First-principles data

| Compound | Case | Theory | Remark | Result |
|---|---|---|---|---|
| bare (001) surface of the monoclinic polymorph of HfO₂ | ordered monolayer of the thiol C4H10S (R-SH → RS* + H*, R = butyl, H* on a surface anion), 2.53 molecules per square nanometre, with 2 in the computational cell | BEEF-vdW on rev-vdW-DF2 geometries | this kind of calculation missed its lab check; such changes were mostly too negative | work function shift ΔΦ on coating (vacuum-level step, excluding band bending) -0.96 eV |
| bare (110)-oriented tungsten surface | ordered monolayer of the phosphonic acid C4H11O3P (R-PO(OH)2 → RPO3H* + ½ H2, R = butyl), 3.54 molecules per square nanometre, with 1 in the computational cell | rev-vdW-DF2 | this kind of calculation missed its lab check; such changes were mostly too negative | work function change upon coating -2.24 eV |
| bare (100)-oriented copper surface | ordered monolayer of the thiol C8H18S (R-SH → RS* + ½ H2, R = octyl), 3.94 molecules per square nanometre, with 1 in the computational cell | rev-vdW-DF2 | this kind of calculation missed its lab check; without the metal adatoms that real thiolates bind; such changes were mostly too negative | work function change upon coating -1.53 eV |
| bare (111)-oriented gold surface | ordered monolayer of the phosphonic acid C8H19O3P (R-PO(OH)2 → RPO3* + H2, R = octyl), 4.58 molecules per square nanometre, with 1 in the computational cell | optB88-vdW on rev-vdW-DF2 geometries | this kind of calculation missed its lab check; such changes were mostly too negative; noisy by about 0.05 eV; without the herringbone reconstruction | work function change upon coating 0.04 eV |
| α-Al₂O₃ (surface orientation (0001), no adsorbates) | ordered monolayer of the thiol C10H5F17S (R-SH → RS* + H*, R = 1H,1H,2H,2H-perfluorodecyl, H* on a surface anion), 2.04 molecules per square nanometre, with 2 in the computational cell | rev-vdW-DF2 | this kind of calculation missed its lab check; such changes were mostly too negative; a surface atom has sunk, which raises the work function, and another form may be as low | work function shift ΔΦ on coating (vacuum-level step, excluding band bending) 0.57 eV |
| clean anatase TiO₂(101) surface | ordered monolayer of the carboxylic acid C13H10O2 (R-COOH → RCOO* + H*, R = biphenyl-4-yl, H* on a surface anion), 5.17 molecules per square nanometre, with 2 in the computational cell | rev-vdW-DF2 | this kind of calculation missed its lab check; such changes were mostly too negative; protons moved, so the layer isn't quite the equation's product | work function shift ΔΦ on coating (vacuum-level step, excluding band bending) -2.20 eV |
| bare (110)-oriented molybdenum surface | ordered monolayer of the amine C8H19N (R-NH2 → RNH2*, R = octyl), 4.77 molecules per square nanometre, with 1 in the computational cell | r2SCAN+rVV10 on rev-vdW-DF2 geometries | this kind of calculation missed its lab check; such changes were mostly too negative | work function change upon coating -2.86 eV |
| bare (110)-oriented tantalum surface | ordered monolayer of the phosphonic acid C18H39O3P (R-PO(OH)2 → RPO3H* + ½ H2, R = octadecyl), 4.35 molecules per square nanometre, with 1 in the computational cell | r2SCAN+rVV10 on rev-vdW-DF2 geometries | this kind of calculation missed its lab check; such changes were mostly too negative | work function change upon coating -2.67 eV |
| bare Cu2O(111) | ordered monolayer of the phosphonic acid C4H11O3P (R-PO(OH)2 → RPO3H* + H*, R = butyl, H* on a surface anion), 4.84 molecules per nm², 3 per cell | rev-vdW-DF2 | this kind of calculation missed its lab check; such changes were mostly too negative; a non-stoichiometric surface may be more stable; not every molecule is bonded to the surface; protons moved, so the layer isn't quite the equation's product; includes a rearrangement of the surface | work function shift ΔΦ on coating (vacuum-level step, excluding band bending) -1.31 eV |
| bare (111)-oriented platinum surface | ordered monolayer of the thiol C12H10S (R-SH → RS* + ½ H2, R = biphenyl-4-yl), 3.75 molecules per square nanometre, with 1 in the computational cell | BEEF-vdW on rev-vdW-DF2 geometries | this kind of calculation missed its lab check; such changes were mostly too negative | work function change upon coating -1.84 eV |
| bare (1̄11) surface of the monoclinic polymorph of ZrO₂ | ordered monolayer of the phosphonic acid C2H7O3P (R-PO(OH)2 → RPO3H* + H*, R = ethyl, H* on a surface anion), 2.25 molecules per square nanometre, with 1 in the computational cell | BEEF-vdW on rev-vdW-DF2 geometries | this kind of calculation missed its lab check; such changes were mostly too negative; protons moved, so the layer isn't quite the equation's product | work function shift ΔΦ on coating (vacuum-level step, excluding band bending) -1.07 eV |
| bare (0001)-oriented ruthenium surface | ordered monolayer of the phosphonic acid C4H11O3P (R-PO(OH)2 → RPO3H* + ½ H2, R = butyl), 3.17 molecules per square nanometre, with 1 in the computational cell | BEEF-vdW on rev-vdW-DF2 geometries | this kind of calculation missed its lab check; such changes were mostly too negative | work function change upon coating -1.97 eV |
| α-quartz SiO₂(0001) surface with a geminal silanol density of 9.7 nm⁻² | ordered monolayer of the silanetriol C6H7F9O3Si (O-H* + R-Si(OH)3 → O-Si(OH)2R* + H2O, R = 1H,1H,2H,2H-perfluorohexyl), 2.44 molecules per square nanometre, with 1 in the computational cell | rev-vdW-DF2 | this kind of calculation missed its lab check; such changes were mostly too negative; the silanes aren't cross-linked | work function shift ΔΦ on coating (vacuum-level step, excluding band bending) 1.00 eV |
| bare (001) surface of the monoclinic polymorph of WO₃ | ordered monolayer of the thiol C11H22S (R-SH → RS* + H*, R = undec-10-enyl, H* on a surface anion), 3.69 molecules per square nanometre, with 2 in the computational cell | rev-vdW-DF2 | this kind of calculation missed its lab check; such changes were mostly too negative; protons moved, so the layer isn't quite the equation's product | work function shift ΔΦ on coating (vacuum-level step, excluding band bending) -1.71 eV |
| bare TiN(100) | ordered monolayer of the phosphonic acid C18H39O3P (R-PO(OH)2 → RPO3* + H2, R = octadecyl), 3.2 molecules per nm², 2 per cell | BEEF-vdW on rev-vdW-DF2 geometries | this kind of calculation missed its lab check; such changes were mostly too negative | work function change upon coating 0.88 eV |
| H/Ge(100)-(2×1) (1 H on each dimer atom) | ordered monolayer of the alkyne C12H5F17 (Ge-H* + R-C≡CH → Ge-CH=CHR*, R = 1H,1H,2H,2H-perfluorodecyl), 3.13 molecules per square nanometre, with 2 in the computational cell | r2SCAN+rVV10 on rev-vdW-DF2 geometries | this kind of calculation missed its lab check; such changes were mostly too negative | work function shift ΔΦ on coating (vacuum-level step, excluding band bending) 0.85 eV |